DFT results

Compound	Space group	System	Theory	Remark	Result
Ge7C	P-43m	-	GGA-PBE	-	bulk modulus K 72 GPa
MoSSe	P-6m2	V_S× center, vs. pure elements, 24 atoms/cell	revPBE	doubtful: it includes the strain energy of another functional's geometry	E_f 2.55 eV